1T-Sc₂CCl₂ | HISS | mean electron mass 0.56 m_e
TiSi₂O₆ (No. 5), uniaxial strain ∥ [010]: +2.4% | LDA (remark: doubtful) | mean electron mass 5.54 m_e
Mg₄CdSnS₆ (No. 10), in the Mg₄CdZnS₆ lattice | HSE06 | mean electron mass 0.31 m_e
Ga₂Si₂S₅O (No. 8) | r2SCAN | mean electron mass 0.55 m_e
dicesium uranyl tetrachloride (No. 12) | LDA+U (remark: doubtful) | mean electron mass 8.11 m_e
AlGaSe₃ (No. 25) | PBEsol | mean electron mass 0.16 m_e
GeBi₂Te₄ (No. 166), -1% equibiaxial strain in (101̄0) | LDA | mean electron mass 0.13 m_e
C₈H₁₂O₄ (No. 2) | optB86b-vdW (remark: doubtful) | mean electron mass 4.77 m_e
C5H12O4 (I-4), at 8 GPa | r2SCAN+D3(BJ) | mean electron mass 0.82 m_e
Zn₃P₂O₈ (No. 64) | PBEsol | mean electron mass 0.40 m_e
B8 magnesium telluride, (0001) biaxial strain, ε_∥ = +4.5%, ε_⊥ = 0 | PBEsol | mean electron mass 0.28 m_e
GaAlBP₃ (No. 8) | r2SCAN | mean electron mass 0.36 m_e